amorphous In-Ga-Zn-O (In:Ga:Zn = 2:1:2), O atom (neighbours In at 2.11 Å (which has 6 O), In at 2.11 Å (6 O), In at 2.14 Å (5 O); 3.44 Å from the defect) at interstitial H (charge -1; as H on metal; nearest metals In at 1.9 Å, In at 2.0 Å, Zn at 3.1 Å, Zn at 3.2 Å and In at 3.3 Å)
functional: HSE06 ΔSCF on r2SCAN geometries
remark: not checked against measurements; a learned potential made the glass; the structure isn't a minimum in HSE06; usually not the lowest form at this charge; without the cell's charged background, about 0.2 eV higher per unit of positive charge
O 1s core-level shift (CLS) from the mean O binding energy in the pristine film: -0.67 eV

adsorbed H2O on Al/Ir-terminated IrAl(110)
functional: rev-vdW-DF2
remark: this method missed its lab check
E_ads (negative if bound): -0.60 eV

the reaction Ru(Me-amd)(CO)* → Ru(CO)* + Me-amd* on Ru(0001), Me-amd: N,N'-dimethylacetamidinate
functional: harmonic transition-state theory on r2SCAN+rVV10//rev-vdW-DF2
remark: the same calculation in rev-vdW-DF2 missed its lab check on barriers
log10(k_f/s⁻¹) at 200 °C: 7.9
log10(k_f/s⁻¹) at 300 °C: 8.8
log10(k_f/s⁻¹) at 400 °C: 9.4
log10 of the reverse reaction rate per site in s⁻¹ at unit coverages and 300 °C: 10.2

bare Rh(111) slab, C atom (bonded to 3 H and C) of intact adsorbed EtOH, coverage 1.01 × 10¹⁴ cm⁻²
functional: r2SCAN ΔSCF on r2SCAN+rVV10 geometries
C 1s core-level binding energy relative to E_F (calibrated against one experimental peak): 284.57 eV

4H-SiC (P63mc), C on Si's site next to N on C's site, 4H polytype, charge +1, on the Si site with 4 C at 1.88 to 1.89 Å and the C site with 4 Si at 1.88 to 1.90 Å, atom: C with 3 C at 1.53 Å, part of the defect
functional: r2SCAN
QTAIM atomic charge of C in the ground state: 0.03 e

gas-phase dissociative ionization e⁻ + Ru(C6H6)(chd) → Ru(chd)⁺ + C6H6 + 2 e⁻, chd: 1,3-cyclohexadiene
functional: r2SCAN-D4//ωB97X-D3(BJ)
remark: not checked against measurements
thermodynamic threshold (T = 0 K): 9.17 eV

orthorhombic CoYSi2 (Cmcm, no. 63), relaxed using the r2SCAN functional, c the shortest axis and b the longest
functional: HSE06
specific Sharvin conductance, (001) plane: 0.745 ×10¹⁵ S/m²
specific Sharvin conductance, (100) plane: 0.624 ×10¹⁵ S/m²
specific Sharvin conductance, (010) plane: 0.306 ×10¹⁵ S/m²
specific Sharvin conductance, (110) plane: 0.613 ×10¹⁵ S/m²
specific Sharvin conductance, (101) plane: 0.689 ×10¹⁵ S/m²
specific Sharvin conductance, (011) plane: 0.730 ×10¹⁵ S/m²

sublimation Al2(C5H10N)2H4(s) → Al2(C5H10N)2H4(g) (C5H10N has SMILES C1CC[N-]CC1), P21/c molecular crystal with 2 formula units in the primitive unit cell
functional: r2SCAN+rVV10//rev-vdW-DF2
remark: the same calculation in rev-vdW-DF2 missed its lab check on differences between like compounds
electronic sublimation energy (no vibrational corrections): 107.7 kJ mol⁻¹
enthalpy of sublimation at 298 K: 103.0 kJ mol⁻¹

O2 adsorbed on Co/Si-terminated CoSi2(110)
functional: optB88-vdW//rev-vdW-DF2
remark: the same calculation in rev-vdW-DF2 missed its lab check on binding energies
ΔG of adsorption at 200 °C and a pressure of 10 Pa, harmonic adsorbate model: -1.98 eV
ΔG of adsorption at 300 °C and a pressure of 10 Pa, harmonic adsorbate model: -1.73 eV
ΔG of adsorption at 400 °C and a pressure of 10 Pa, harmonic adsorbate model: -1.50 eV

EtOH adsorbed on aminated monoclinic HfO2(001), with 3.8 bridging NH2 and 3.8 bridging OH per nm², coverage 0.95 per nm², intact
functional: ωB97M-V//r2SCAN+rVV10
remark: not checked against measurements; the surface is metastable, as it has a lower form
adsorption energy E_ads (negative = exothermic): -1.11 eV

amorphous In-Ga oxide (In:Ga = 2:1), In atom (neighbours O at 2.06, 2.12, 2.16, 2.19 and 2.20 Å; nearest metal Ga at 2.90 Å; 4.35 Å from the defect) at an O vacancy (charge +1; the missing O was bonded to 2 In and 1 Ga; nearest metals Ga at 1.8 Å, In at 2.2 Å, In at 2.6 Å, In at 3.2 Å and In at 3.4 Å)
functional: LAK on r2SCAN geometries
remark: not checked against measurements; a learned potential made the glass; it may ionize in a larger cell; the isotropic part lacks core polarization; this form is never the stable one in HSE06
¹¹⁵In hyperfine tensor average (A_xx + A_yy + A_zz)/3: 119 MHz
A_min(¹¹⁵In) (hyperfine principal value of smallest magnitude): 116 MHz
¹¹⁵In hyperfine interaction along the principal axis of second-strongest coupling: 116 MHz
largest-magnitude principal value of the ¹¹⁵In hyperfine tensor: 124 MHz

bare W(110), reaction SiMe2(C2H4CF3)(NMe2) → SiMe2(C2H4CF3)* + NMe2* (SiMe2(C2H4CF3)(NMe2) = (dimethylamino)dimethyl(3,3,3-trifluoropropyl)silane), 1.13 nm² cell
functional: r2SCAN+rVV10
remark: this method missed its lab check on barriers; a lower path may exist; crowded by its periodic images
activation barrier from the adsorbed state: 0.61 eV
apparent barrier (transition state vs. separated reactants): -0.93 eV

amorphous SiO2 with 2.1 OSiMe3 and 2.1 OH per nm², C atom (in C2H4O2; bonded to 3 H and C) of reacted acetic acid (turned into C3H7O2 (with CH3 from the slab, on Si)), coverage 0.69 × 10¹⁴ cm⁻²
functional: r2SCAN on r2SCAN+rVV10 geometries
remark: one small patch, and a learned potential made the glass; the surface is metastable, as it has a lower form; other products may be lower
Q_Bader of C (ground state): 0.10 e
Bader charge of C with the core hole (hole charge included): -1.09 e
Bader electrons gained by the adsorbate upon core-hole creation (overestimates the charge transfer): 0.21

Chevrel-phase Mo6YS8 (R-3, no. 148), r²SCAN geometry
functional: PBEsol + Boltzmann transport with a constant mean free path
remark: not checked against measurements
transverse ordinary magnetoresistance Δρ/ρ_0 (three-axis mean, B × mean free path = 100 T·nm): 1.3 %
transverse ordinary magnetoresistance Δρ/ρ_0 (three-axis mean, B × mean free path = 1000 T·nm): 32 %
longitudinal orbital magnetoresistance Δρ/ρ at Bℓ = 100 T nm, averaged over three axes: 0.50 %
longitudinal orbital magnetoresistance Δρ/ρ at Bℓ = 1000 T nm, averaged over three axes: 16 %

C2H5 adsorbed on CsCl-type RuSi(110) with Ru/Si termination
functional: r2SCAN+rVV10//rev-vdW-DF2
remark: the same calculation in rev-vdW-DF2 missed its lab check
formation energy ΔE_f with respect to gaseous CH4 and H2: 1.35 eV

clean TiC(100) surface, etch step ClF3(g) → ClF (on 1 Ti) + 2 F (each on 1 Ti) (ClF3 breaking its Cl-F bond), periodic surface cell, 1.21 nm² in area
functional: r2SCAN+rVV10
remark: not checked against measurements; no saddle was found
E_TS − E_IS: 0.00 eV

monoclinic ZnGaInO4 (P2/m, no. 10), gallium-site mercury, ordered-cation model, N↑ − N↓ equivalent to 1 μB at q = 0 and 0 μB at q = -1
functional: r2SCAN
remark: from an extrapolated curve; such barriers missed their lab check, and real ones can be far lower
E_b (Marcus), electron capture, q = 0: 0.14 eV
classical hole capture barrier at charge -1 from the configuration coordinate diagram: 0.00 eV
Marcus barrier height for hole trapping at the defect with charge -1: 0.00 eV

polar orthorhombic (Pca21) ZrO2 with Gd on 6.25% of the cation sites and compensating vacancies on 1.56% of the O sites, (001) film at 0% biaxial strain, one quasi-random Zr30Gd2O63 cell
functional: PBEsol
remark: not checked against measurements
tr(ε^S)/3 (static, relative): 27.6
κ along the surface normal of the film (static, fixed strain): 31.5
average high-frequency dielectric constant ε_∞: 5.42
long-axis (a) static dielectric constant, strain-clamped: 22.4
clamped static relative permittivity along b: 28.8
clamped static relative permittivity along the polar axis c: 31.5

precursor complex for the gas-phase WBr5 + SiH2 → W(SiH2Br)Br4 insertion, multiplicity = 2
functional: ωB97M-V//ωB97X-D3(BJ)
remark: not checked against measurements; strong spin-orbit coupling is left out
relative enthalpy at 298 K (vs. separated reactants): -127.3 kJ mol⁻¹

zinc-blende AlP (F-43m), interstitial O, neutral, 1e20 defects/cm³
functional: r2SCAN + T-matrix and Boltzmann transport
remark: this method missed its lab check; may not be converged in the phonon mesh; rough, as an atom is too loosely held to be harmonic; its structure depends on the supercell's size
lattice contribution to the thermal conductivity at 200 K: 83.5 W m⁻¹ K⁻¹
lattice contribution to the thermal conductivity at 400 K: 46.2 W m⁻¹ K⁻¹
lattice contribution to the thermal conductivity at 600 K: 31.8 W m⁻¹ K⁻¹

the aqueous reaction H2O2 + Zn(OH)(OSn(OH)3)(H2O)2 → Sn(OH)3(OOH) + Zn(OH)2(H2O)2, undissociated molecules at 1 mol/L in pure water, no explicit solvent
functional: DLPNO-CCSD(T)/CBS//B3LYP-D4 plus ωB97M-V/SMD solvation
remark: checked against only a few measurements
G(products) − G(reactants) at 25 °C: 19.5 kJ mol⁻¹

Sn(OMe)4 adsorbed on bare Cu(111), coverage 1.14 × 10¹⁴ cm⁻², molecular state
functional: r2SCAN+rVV10
remark: partly dissociated, with a bond stretched by over 18%
Bader net charge on the adsorbed molecule or its fragments: -0.85 e
Δφ upon adsorption: -0.70 eV

Al(CH3)2I_ads on molybdenum (321)
functional: r2SCAN+rVV10//rev-vdW-DF2
remark: the same calculation in rev-vdW-DF2 missed its lab check on binding energies; some starts fell apart, so it may be short-lived
ΔG of adsorption at 200 °C and a pressure of 10 Pa, harmonic adsorbate model: -2.09 eV
ΔG of adsorption at 300 °C and a pressure of 10 Pa, harmonic adsorbate model: -1.79 eV
ΔG of adsorption at 400 °C and a pressure of 10 Pa, harmonic adsorbate model: -1.49 eV

the gas-phase reaction GeH3Cl → GeH2 + HCl
functional: ωB97M(2)//PBE0-D3(BJ)
remark: not checked against measurements
ΔH(298 K) of reaction: 216.3 kJ mol⁻¹

CrB-type NiHf, r²SCAN meta-GGA geometry, axes labelled b, c, a from longest to shortest
functional: r2SCAN + spin-orbit coupling
ρλ along the a axis at constant λ: 11.5 ×10⁻¹⁶ Ω m²
product of bulk resistivity and electron mean free path for current along b, with constant mean free path: 15.5 ×10⁻¹⁶ Ω m²
c-axis ρ₀λ figure of merit in the constant-mean-free-path approximation: 17.9 ×10⁻¹⁶ Ω m²
resistivity-mean free path product ρλ in the constant-λ approximation (from the orientationally averaged conductivity): 14.5 ×10⁻¹⁶ Ω m²

isolated neutral V–In diatomic system, lowest electronic state found, classical scattering, repulsive part of the potential, vs. center-of-mass energy
functional: scalar-relativistic CCSD(T)
remark: not checked against measurements; less sure, as one determinant describes the pair poorly
σ_m at 100 eV: 4.49 Å²
σ_m at 300 eV: 2.68 Å²
σ_m at 1000 eV: 1.42 Å²
σ_m at 3000 eV: 0.739 Å²

gas-phase reaction Zn(tBu)Cl → ZnHCl + Me2C=CH2
functional: r2SCAN-D4//PBE0-D3(BJ)
remark: not checked against measurements
ΔH‡ (298 K), one step: 207.2 kJ mol⁻¹

gaseous Ga(NEtMe)2, name: bis(ethylmethylamido)gallium
functional: PBE0-D3(BJ)//ωB97X-D3(BJ)
remark: not checked against measurements
IP_vert: 6.87 eV
adiabatic IP: 5.81 eV
EA_v: 0.92 eV
electron affinity (adiabatic): 1.58 eV
anion VDE: 1.85 eV

amorphous In-Ga-Zn oxide (In:Ga:Zn = 4:2:3), O atom (bonded to 2 In and 2 Zn at 1.93 to 2.20 Å), defect-free, quenched sample 6
functional: r2SCAN with semicore states
remark: such values missed their lab check; a learned potential made the glass
¹⁷O quadrupolar coupling constant C_Q: -1.20 MHz

gaseous methoxytrimethylsilane (SiMe3(OMe)), C atom (bonded to 3 H and Si; one of 3 alike), isolated gas-phase molecule
functional: RPBE ΔSCF on r2SCAN+rVV10 geometries
C 1s CEBE (vs. vacuum, calibrated to one measured line): 289.80 eV
carbon 1s core-electron binding energy shift (ΔCEBE) from C bonded to 4 H in gaseous CH4: -1.04 eV

In2O3 with an amorphous structure, O atom (bonded to 4 In; 3.05 Å from the defect) at an O vacancy (charge +2; the missing O was bonded to 3 In; nearest metals In at 2.5 Å, In at 2.7 Å, In at 2.8 Å, In at 2.9 Å and In at 3.6 Å)
functional: HSE06 on r2SCAN geometries
remark: such values missed their lab check; a learned potential made the glass
¹⁷O quadrupolar coupling constant C_Q: -1.35 MHz

antipolar orthorhombic (Pbca) ZrO2 with Y on 12.5% of the cation sites and compensating vacancies on 3.12% of the O sites, with the dopants filling adjacent cation planes in turn, normal to the polar phase's b axis, Zr28Y4O62 supercell, zero stress
functional: r2SCAN+rVV10
mean Y charge state from Bader partitioning, positive for electron loss: 2.24 e
mean Zr charge state from Bader partitioning, positive for electron loss: 2.68 e
mean O charge state from Bader partitioning, positive for electron loss: -1.36 e